First-principles data

compound	case	theory	remark	total energy referenced to the bulk P42/mnm rutile phase and isolated HF molecules (T = 0 K) [meV per cation]	energy of the parent bulk crystal relative to bulk rutile (P42/mnm) [meV per cation]
free-standing α-PbO$_2$-type (Pbcn) TiO$_2$(110) slab with 4 cation layers	planes indexed using lattice constants 4.5, 5.5, 4.9 Å, after adsorption of 2 HF on each face of the 35 Å² cell	r2SCAN on r2SCAN+rVV10 geometries	not checked against measurements; these methods wrongly put other TiO2 phases below rutile	-162.1	-19.5